{"compound": "Li2RuH8", "space_group": "P1", "method": "r2SCAN+rVV10", "atomic volume [Å^3/atom]": 7.9}
{"compound": "Li2MnCl4", "space_group": "C2/m", "system": "transition: Néel", "method": "r2SCAN+rVV10 fit to orders", "Curie–Weiss temperature Θ_CW from exchange parameters fitted to magnetic orderings [K]": -22}